First-principles data

Crystal & Case & Theory & ⁴³Ca quadrupolar coupling constant C$_Q$ [MHz] & η$_Q$ & Spin density integrated over the atom's Voronoi cell [electrons] & s-projected spin magnetization within the atom's PAW sphere [electrons] & d-orbital spin population in the atom's PAW sphere [electrons] \\
\hline
monoclinic Ga$_2$O$_3$ & Ca replacing Ga paired with the O vacancy, charge +2, spin 1/2, on the Ga site with 4 O at a mean 1.84 Å and the O site with 3 Ga at a mean 1.91 Å, about C1 symmetry, nucleus: Ca with 5 O at 2.10 to 2.71 Å, part of the defect, 2.34 Å from the atom with the most spin & hybrid DFT (HSE06) & 3.68 & 0.12 & -0.004 & -0.001 & -0.002 \\